Computed values

hydroxylated β-Ga<sub>2</sub>O<sub>3</sub>(010) surface (5.8 terminal OH nm⁻², 5.8 bridging OH nm⁻²), reaction OH* + H2O2 → OOH* + H2O (surface group's replacement), lateral cell area of 1.37 nm² | r2SCAN+rVV10 | transition-state interatomic distance of the H–O bond made in the reaction: 1.18 Å | transition-state interatomic distance of the Ga–O bond made in the reaction: 2.14 Å | transition-state interatomic distance of the O–H bond broken in the reaction: 1.28 Å | transition-state interatomic distance of the Ga–O bond broken in the reaction: 2.02 Å | lower bound on the imaginary vibrational wavenumber of the transition state: 725 cm-1
elementary step HCOOH* → HCOO* + H* on PF<sub>3</sub>-covered Ir(111) with 2.9 preadsorbed PF<sub>3</sub> per nm², lateral cell area: 1.03 nm² | harmonic transition-state theory on RPBE//rev-vdW-DF2 | log10 k<sub>fwd</sub> (s⁻¹) at 200 °C: 9.2 | log10 k<sub>fwd</sub> (s⁻¹) at 300 °C: 9.8 | log10 k<sub>fwd</sub> (s⁻¹) at 400 °C: 10.3 | log10 of the reverse rate constant in s⁻¹ at 300 °C, per site at unit coverages: 7.0
chlorine-terminated m-HfO<sub>2</sub>(-111) with a Cl surface density of 9.2 nm⁻², reaction Hf* + 4 Cl* + 3 Hdmae(g) → Hf vacancy + HfCl(dmae)3(g) + 3 HCl(g) (dmae = 2-dimethylaminoethoxide) at a top Hf atom (originally bonded to 4 O and 3 Cl), A = 1.31 nm² per surface cell | RPBE//r2SCAN+rVV10 (remark: r2SCAN+rVV10 missed its lab check on which materials etch; includes the strain of a crowded layer; may include a rearrangement of the surface) | energy change of the overall reaction per etched atom: -1.32 eV
GaN, Mn-vacancy pair (Mn<sub>Ga</sub>–V<sub>Ga</sub>), charge -2, spin 3/2, about Cs symmetry, nucleus: Ga with 4 N at 1.92 to 1.96 Å, 3.17 Å from the atom with the most spin, mean of 2 alike | r2SCAN on HSE06 geometries (remark: may be spin-contaminated; the isotropic part lacks core polarization; in a test radical the isotropic part was over 25% off the all-electron value) | isotropic hf interaction constant a of ⁶⁹Ga: 55.7 MHz | ⁶⁹Ga anisotropic hyperfine parameter b (A∥ = a + 2b): 2.64 MHz
a-HfO<sub>2</sub>/a-InGa<sub>3</sub>Zn<sub>2</sub>O<sub>8</sub> stack, O atom (bonded to 3 Hf at 2.05 to 2.30 Å; 2.6 Å from the defect's centre; 1.7 Å into the amorphous HfO2 from the interface) at an O vacancy (charge +2; 1.1 Å into the amorphous HfO2 from the interface) in a stack | PBEsol ΔSCF on HSE06 geometries (remark: atoms' shifts narrowly missed their lab check; one small model of the interface; includes a wider rearrangement of the stack) | O 1s BE shift (reference: mean peak position inside the amorphous HfO<sub>2</sub>, defect absent): 0.48 eV | initial-state contribution to the O 1s core-level shift relative to the mean line position inside defect-free amorphous HfO<sub>2</sub>: 0.60 eV | O 1s final-state shift, referenced to the mean peak position in the interior of the pristine amorphous HfO<sub>2</sub>: -0.12 eV
monoclinic ZrO<sub>2</sub> [P2<sub>1</sub>/c], Sc-Sc pair (Sc<sub>Zr</sub>–Sc<sub>Zr</sub>), charge -1, spin 1/2, about C1 symmetry, nucleus: Sc with 7 O at 2.06 to 2.35 Å, part of the defect, 2.19 Å from the atom with the most spin | DD-PBE0 on HSE06 geometries (remark: transition-metal guests' couplings missed their lab check; this charge is never the stable one) | a<sub>iso</sub>(⁴⁵Sc): -12.7 MHz | axial ⁴⁵Sc HFC parameter b (A<sub>∥</sub> = A<sub>iso</sub> + 2b): -0.25 MHz
precursor complex in the gas-phase ligand metathesis of NbH<sub>3</sub>Cl<sub>2</sub> with AlH<sub>3</sub> giving NbH<sub>4</sub>Cl and AlH<sub>2</sub>Cl, 2S+1 = 1 | ωB97X-D3(BJ) | Nb–Cl distance (bond broken in the reaction): 2.27 Å | Nb-Cl Mayer bond order (bond broken by the reaction): 1.13 | Al–H distance (bond broken in the reaction): 1.71 Å | Al-H Mayer bond order (bond broken by the reaction): 0.43 | Nb–H distance (bond formed in the reaction): 1.86 Å | Mayer bond index of the Nb-H bond that the reaction creates: 0.51
HfSiO<sub>4</sub> [I4<sub>1</sub>/amd], Ti-vacancy pair (Ti<sub>Hf</sub>–V<sub>Si</sub>), global-minimum configuration found for each charge state | DD-r2SCAN (remark: the supercell may bias an open shell's anisotropy; not checked against measurements) | dΔE_f/dε for (001) in-plane biaxial strain (positive in tension), q = -1, ε<sub>F</sub> = 0 at the VBM: 26 meV/% | rate of change of the formation energy with uniaxial-stress tensile strain along [100], q = -1, Fermi energy at the valence band edge, lowest value over orientations: -18 meV/% | formation energy change per unit tensile strain under [100] uniaxial stress, highest value over orientations, q = -1, E<sub>F</sub> at the valence band maximum: 43 meV/%
β-ZrF<sub>4</sub>(100) carrying one extra ZrF<sub>4</sub> formula unit, reaction Zr(CF3COO)4* → Zr(CF3COO)4(g) at the added Zr atom (originally bonded to 6 F), A = 1.54 nm² per surface cell | HSE06-D3(BJ)//r2SCAN+rVV10 (remark: not checked against measurements; a state may be metastable) | etch product desorption energy: 3.13 eV
Zr-doped rutile GeO<sub>2</sub> (P42/mnm) with 4.17% of the Ge sites substituted (1.5×10²¹ cm⁻³), neutral dopants arranged periodically, fixed undoped r2SCAN cell, without spin-orbit interaction | DFT (r2SCAN) (remark: not checked against measurements) | band centre of the lowest Zr d band within the conduction band, measured from the valence band maximum: 4.35 eV | bottom of the first Zr d level in the conduction band relative to the valence band top: 4.24 eV | top of the lowest Zr d level in the conduction band above the valence band edge: 4.47 eV | filling of the lowest Zr d level in the conduction band: 0.0 % | PDOS weight on Zr of the lowest Zr-d conduction-band level: 62 %
α-cristobalite SiO<sub>2</sub>(101) surface with 4.9 single silanol groups per nm², band of the antisymmetric N-C stretch of CH3 bonded to N (the higher in wavenumber of 2 such; 2 modes per cell) at the reacting site after the step O-H* + HfCp(NMe2)3 → O-Hf(NMe2)3* + CpH, A<sub>cell</sub> = 1.6 nm² | DFT (PBEsol) (remark: the product may have lower forms) | d<sub>avg</sub> of the bonds involved in the stretching mode: 1.446 Å
Mg substituted for one Ta atom 0.6 Å beneath the N-terminated (10-11) surface of ε-TaN | RPBE on rescaled rev-vdW-DF2 geometries (remark: the same calculation in rev-vdW-DF2 missed its lab check on pure metals) | Mg_Ta defect formation energy with chemical potentials from solid Mg and solid Ta: -0.08 eV | segregation energy relative to the equivalent site 3.7 Å below the surface (negative if this site is favored): -1.23 eV